Simulation summary

[r2SCAN] Ti6MnCu [I4/mmm]: average atomic basin volume of titanium from Bader analysis = 14.5 Å³, average atomic basin volume of manganese from Bader analysis = 18.7 Å³, average atomic basin volume of copper from Bader analysis = 17.4 Å³
[r2SCAN+U] Pu2Ti2O7 [C2/m]: average atomic basin volume of plutonium from Bader analysis = 19.8 Å³, average atomic basin volume of titanium from Bader analysis = 8.1 Å³, average atomic basin volume of oxygen from Bader analysis = 17.1 Å³
[r2SCAN+rVV10] C12H14Cl2N2Pd [P-1]: average atomic basin volume of nitrogen from Bader analysis = 11.7 Å³, average atomic basin volume of hydrogen from Bader analysis = 6.2 Å³, average atomic basin volume of palladium from Bader analysis = 18.9 Å³, average atomic basin volume of carbon from Bader analysis = 10.1 Å³, average atomic basin volume of chlorine from Bader analysis = 30.9 Å³
[r2SCAN] Cu2GeO3 [Imm2]: average atomic basin volume of copper from Bader analysis = 12.5 Å³, average atomic basin volume of germanium from Bader analysis = 8.0 Å³, average atomic basin volume of oxygen from Bader analysis = 12.7 Å³
[r2SCAN+rVV10] C10H8N2S2 [C2221]: average atomic basin volume of carbon from Bader analysis = 10.2 Å³, average atomic basin volume of hydrogen from Bader analysis = 6.2 Å³, average atomic basin volume of nitrogen from Bader analysis = 16.1 Å³, average atomic basin volume of sulfur from Bader analysis = 24.8 Å³
[r2SCAN] Ag9Ge2O8I [C2/m]: average atomic basin volume of silver from Bader analysis = 19.2 Å³, average atomic basin volume of germanium from Bader analysis = 7.8 Å³, average atomic basin volume of oxygen from Bader analysis = 13.0 Å³, average atomic basin volume of iodine from Bader analysis = 39.8 Å³
[r2SCAN+rVV10] C30H30N4O8 [P-1]: average atomic basin volume of carbon from Bader analysis = 8.9 Å³, average atomic basin volume of hydrogen from Bader analysis = 5.8 Å³, average atomic basin volume of oxygen from Bader analysis = 16.8 Å³, average atomic basin volume of nitrogen from Bader analysis = 12.8 Å³
[r2SCAN] Mg5Zr3 [Cmmm]: average atomic basin volume of magnesium from Bader analysis = 11.0 Å³, average atomic basin volume of zirconium from Bader analysis = 41.6 Å³
[r2SCAN+rVV10] Cs2NbI4Cl2 [I4/mmm]: average atomic basin volume of cesium from Bader analysis = 38.5 Å³, average atomic basin volume of niobium from Bader analysis = 14.2 Å³, average atomic basin volume of iodine from Bader analysis = 48.1 Å³, average atomic basin volume of chlorine from Bader analysis = 33.3 Å³
[r2SCAN] Au6Al2Ge [C2/m]: average atomic basin volume of gold from Bader analysis = 22.4 Å³, average atomic basin volume of aluminum from Bader analysis = 6.9 Å³, average atomic basin volume of germanium from Bader analysis = 15.1 Å³
[r2SCAN] MgZn6Ga12 [R-3]: average atomic basin volume of magnesium from Bader analysis = 6.7 Å³, average atomic basin volume of zinc from Bader analysis = 16.4 Å³, average atomic basin volume of gallium from Bader analysis = 19.4 Å³
[r2SCAN] Na4CuAgP2 [C2/m]: average atomic basin volume of sodium from Bader analysis = 10.1 Å³, average atomic basin volume of copper from Bader analysis = 21.2 Å³, average atomic basin volume of silver from Bader analysis = 28.1 Å³, average atomic basin volume of phosphorus from Bader analysis = 36.8 Å³
[r2SCAN] SrCu6Si4 [P-6m2]: average atomic basin volume of strontium from Bader analysis = 16.7 Å³, average atomic basin volume of copper from Bader analysis = 13.1 Å³, average atomic basin volume of silicon from Bader analysis = 15.6 Å³
[r2SCAN] CsTc2F11 [Ibam]: average atomic basin volume of cesium from Bader analysis = 37.4 Å³, average atomic basin volume of technetium from Bader analysis = 9.3 Å³, average atomic basin volume of fluorine from Bader analysis = 16.2 Å³
[r2SCAN] LaPd2Al4Si [P4/nmm]: average atomic basin volume of lanthanum from Bader analysis = 21.6 Å³, average atomic basin volume of palladium from Bader analysis = 31.2 Å³, average atomic basin volume of aluminum from Bader analysis = 9.2 Å³, average atomic basin volume of silicon from Bader analysis = 27.4 Å³
[r2SCAN] Ag3Zn2 [C2/m]: average atomic basin volume of silver from Bader analysis = 17.5 Å³, average atomic basin volume of zinc from Bader analysis = 13.6 Å³
[r2SCAN] SrNiCuGa [R3m]: average atomic basin volume of strontium from Bader analysis = 21.1 Å³, average atomic basin volume of nickel from Bader analysis = 19.2 Å³, average atomic basin volume of copper from Bader analysis = 18.9 Å³, average atomic basin volume of gallium from Bader analysis = 20.8 Å³
[r2SCAN+rVV10] cubic antiperovskite Sr3PN: average atomic basin volume of strontium from Bader analysis = 20.0 Å³, average atomic basin volume of phosphorus from Bader analysis = 48.1 Å³, average atomic basin volume of nitrogen from Bader analysis = 19.1 Å³
[r2SCAN] LiIrSn4 [I4/mcm]: average atomic basin volume of lithium from Bader analysis = 3.5 Å³, average atomic basin volume of iridium from Bader analysis = 24.2 Å³, average atomic basin volume of tin from Bader analysis = 24.3 Å³
[r2SCAN] Li3InN2 [Ia-3]: average atomic basin volume of lithium from Bader analysis = 3.1 Å³, average atomic basin volume of indium from Bader analysis = 16.2 Å³, average atomic basin volume of nitrogen from Bader analysis = 19.4 Å³
[r2SCAN] Ni2CoTe4 [Imma]: average atomic basin volume of nickel from Bader analysis = 14.3 Å³, average atomic basin volume of cobalt from Bader analysis = 11.9 Å³, average atomic basin volume of tellurium from Bader analysis = 27.1 Å³
[r2SCAN] MnNi5 [Amm2]: average atomic basin volume of manganese from Bader analysis = 10.2 Å³, average atomic basin volume of nickel from Bader analysis = 11.2 Å³
[r2SCAN] SrPd3Ga4 [P4/mmm]: average atomic basin volume of strontium from Bader analysis = 18.8 Å³, average atomic basin volume of palladium from Bader analysis = 22.9 Å³, average atomic basin volume of gallium from Bader analysis = 16.4 Å³
[r2SCAN] AgIn2SbO6 [R3]: average atomic basin volume of silver from Bader analysis = 18.0 Å³, average atomic basin volume of indium from Bader analysis = 12.0 Å³, average atomic basin volume of antimony from Bader analysis = 9.4 Å³, average atomic basin volume of oxygen from Bader analysis = 13.2 Å³